We ran DFT (r2SCAN) on Ag2InAsSe4 (space group I-4) and found that its formation enthalpy is -0.23 eV atom⁻¹.
When trigonal PtAg2CuIn2 (space group P3m1, no. 156) is calculated with DFT (r2SCAN), the formation enthalpy is -0.13 eV atom⁻¹.
When monoclinic mercury tungstate (space group C2/c, no. 15) is calculated with DFT (r2SCAN), the formation enthalpy is -1.65 eV atom⁻¹. In the lab, HgWO4 (C2/c) shows a formation enthalpy of -937 kJ/mol (298 K).
When orthorhombic AgIrRh4Ni2Al8 (space group Imm2, no. 44) is calculated with vdW-DF-cx (remark: doubtful: it includes the strain energy of another functional's geometry), the formation enthalpy is -0.77 eV atom⁻¹.